At the PBEsol level, fcc Ru shows a DOS near E_F (about ±0.4 eV) of 1.026 states/eV per atom.
At the revPBE level, Bi substituting for Sn (next to 3 Si and 1 Sn) in SiSn (P3m1) (1 in 12) shows a DOS near E_F (about ±0.4 eV) of 0.239 states/eV per atom.
At the PBEsol level, In3GaSb4 (P3m1) shows a DOS near E_F (about ±0.4 eV) of 0.054 states/eV per atom.
At the r2SCAN level, Ti₈C₅ (R-3m) shows a DOS near E_F (about ±0.4 eV) of 0.458 states/eV per atom.
According to WC, InYAsBr₃ (Pmmm) has a DOS near E_F (about ±0.4 eV) of 0.380 states/eV per atom and an alloy formation enthalpy from the P4/mmm parent compounds Y₂AsBr₃ and In₂AsBr₃ of -6.501 meV/atom.
According to PBE, an Y atom occupying a Hf lattice site (Y_Hf) in NbHfC₂ (Pmmm) (in-plane biaxial strain of +0.8%, (100) orientation (pseudocubic {110}), 1-in-8 substitution) has a DOS near E_F (about ±0.4 eV) of 0.284 states/eV per atom.
At the PBEsol level, SnGe3 (P3m1) shows a DOS near E_F (about ±0.4 eV) of 0.130 states/eV per atom.
According to PBEsol, a Sb atom occupying a Ge lattice site (Sb_Ge) in WGeSi (I4mm) (doped with 20% antimony) has a DOS near E_F (about ±0.4 eV) of 0.222 states/eV per atom.
At the PBE level, a neutral missing Al atom (v_Al) in AlCdBaSi₂ (P3m1) (30 atoms per supercell) shows a DOS near E_F (about ±0.4 eV) of 0.364 states/eV per atom.
According to rev-vdW-DF2, a Bi atom occupying a Pt lattice site (Bi_Pt) in Pt₂NbSe₆ (P-3m1) (doped with 25% bismuth) has a DOS near E_F (about ±0.4 eV) of 0.445 states/eV per atom.
According to PBE, Hf2Ti3CN4 (R3m) has a DOS near E_F (about ±0.4 eV) of 0.355 states/eV per atom.
At the SCAN level, ordered RbCd₄As₁.₅P₁.₅ (P2/m) (remark: doubtful) shows a DOS near E_F (about ±0.4 eV) of 0.039 states/eV per atom.